Simulation summary

HSE06 hybrid DFT predicts that In in place of Si at the interface of NiSi2(111) on Si(111), type B (1.95×10¹⁴ per cm²) (remark: an idealized interface; the same calculation in r2SCAN failed its lab check) has a segregation energy (from the interior of Si) of -1.02 eV, a segregation energy (from the interior of NiSi2) of 0.00 eV, a partition energy (inside NiSi2 less inside Si) of -1.02 eV and a shift of the electron barrier (doped less clean) of 0.07 eV.
r2SCAN meta-GGA gives S_N substitutional defect at the interface between Pt(311) and GaN(10-10) (0.67×10¹⁴ per cm²) (remark: the reference site may not be converged; an idealized interface; this method failed its lab check on Si and Ge) a segregation energy (from the interior of GaN) of -1.80 eV.
HSE06 hybrid DFT predicts that the Cl interstitial at the interface between Si0.75Ge0.25 and the Si(110) substrate (1.19×10¹⁴ per cm²) (remark: the alloy is an ordered stand-in) has a segregation energy (from the interior of Si) of -0.11 eV, a segregation energy (from the interior of Si0.75Ge0.25) of -0.03 eV and a partition energy (inside Si0.75Ge0.25 less inside Si) of -0.08 eV.
HSE06 hybrid DFT predicts that In in place of Si at the interface of SiO2 on Si(001), rough model (1.69×10¹⁴ per cm²) (remark: an idealized interface; this method failed its lab check) has a segregation energy (from the interior of Si) of -0.48 eV.
r2SCAN meta-GGA predicts that Si→Sb substitution at the NiSi2(110)/Si(110) junction interface (0.8×10¹⁴ per cm²) (remark: a nearly equal site gives another shift; an idealized interface; this method failed its lab check) has a segregation energy (from the interior of Si) of -0.45 eV, a segregation energy (from the interior of NiSi2) of -1.21 eV and a shift of the electron barrier (doped less clean) of -0.07 eV.
r2SCAN meta-GGA predicts that magnesium substituting for gallium at the Ag(110)/GaAs(110) interface (2.2×10¹⁴ per cm²) (remark: the reference site may not be converged; an idealized interface; this method failed its lab check on Si and Ge) has a segregation energy (from the interior of GaAs) of -0.66 eV.
r2SCAN meta-GGA gives the GaAs/Ge(110) heterojunction with Si replacing an interfacial Ge atom (0.73×10¹⁴ per cm²) a segregation energy (from the interior of Ge) of -0.04 eV and a shift of the band offsets (GaAs less Ge) of -0.01 eV.
r2SCAN meta-GGA predicts that substitutional In on the Si site at the Ti5Si3(0001)/Si(111) interface (0.65×10¹⁴ per cm²) (remark: another sort of site lies lower; the contact is strongly strained; an idealized interface; this method failed its lab check) has a segregation energy (from the interior of Si) of -1.51 eV and a segregation energy (from the interior of Ti5Si3) of -1.73 eV.